First-principles data

[r2SCAN meta-GGA] GaGeO₃ (101̄1) surface (#162): ionization energy = 7.17 eV
[r2SCAN meta-GGA] Mg5ZnN4 (Pmmn): elastic shear modulus = 67 GPa, elastic modulus (E) = 171 GPa
[r2SCAN meta-GGA] La3RhSn (Pnma), (101) surface: electron work function = 2.52 eV
[r2SCAN meta-GGA] TlLaS2 (R-3m): magnetic moment = 0.00 μB/atom
[HSE06 hybrid DFT] O₄TaZr (#14): calculated smallest direct band-gap energy Eg,dir = 1.07 eV, density ρ = 7.55 g/cc, energy relative to competing phases = 119 meV per atom
[r2SCAN meta-GGA] alpha-Al₄C₄Si (101̄0) surface: specific surface energy = 1.83 J/m^2
[r2SCAN+rVV10] CSe₄Y₅ (310) surface (#87): electron work function = 2.60 eV
[r2SCAN, Reuss's bound at 300 K] Ga₂La₂Pb₃ (#12): r2SCAN-calculated K_Reuss at 300 K = 46.3 GPa